Computed values

| compound | system | functional | result |
|---|---|---|---|
| gaseous Cr(C2H4)(CO)5⁻ | in loosely held pieces, anion of: pentacarbonyl(ethylene)chromium | ωB97M-V//ωB97X-D3(BJ) | spin multiplicity of the ground state 2 |
| gaseous Mo(CH3N(CH3)NH)F4 | - | ωB97M-V//ωB97X-D3(BJ) | ground-state spin multiplicity 2 |